| Formula | System | Theory | Remark | Result |
|---|---|---|---|---|
| bare Mo(110) | band of the antisymmetric deformation of CH3 bonded to three Mo (the higher in wavenumber of 2 such; one mode per cell) at the reacting site after the step GaMe3 → GaMe2* + Me*, 1.1 nm² cell | rev-vdW-DF2 | not checked against measurements; the product may have lower forms | out-of-plane IR intensity per cell 0.0 km/mol |
| amorphous SiO2 with 4.1 OH per nm² | band of the O-C stretch of CH3 bonded to O (mixed with the Si-O stretch of O bonded to Hf and Si; the 3rd highest in wavenumber of 3 such; 2 modes per cell) at the reacting site before the step O-H* + O-Hf(OMe)3* → (O)2Hf(OMe)2* + MeOH (earlier: Hf(OMe)4 monomer binds at O-H and loses OMe as MeOH), 1.5 nm² cell | rev-vdW-DF2 | not checked against measurements; one small patch, and a learned potential made the glass | out-of-plane IR intensity per cell 350 km/mol |
| amorphous HfO$_2$ with 6.7 OH/nm² | band of the symmetric Si-C stretch of CH3 bonded to Si (one mode per cell) at the reacting site after the step O-H* + SiMe3(NMe2) → O-SiMe3* + HNMe2, 1.2 nm² cell | PBEsol | not checked against measurements; one small patch, and a learned potential made the glass; the product may have lower forms; rough, from few k-points | sum of the two in-plane components of the infrared intensity per cell 2.9 km/mol |
| amorphous InGaZnO$_4$ with 6.9 OH/nm² | band of the antisymmetric Mo-O stretch of O bonded to Mo (one mode per cell) at the reacting site after the step O-H* + MoO2Cl2 → O-MoO2Cl* + HCl, 1.2 nm² cell | rev-vdW-DF2 | not checked against measurements; one small patch, and a learned potential made the glass; the product may have lower forms | out-of-plane IR intensity per cell 25 km/mol |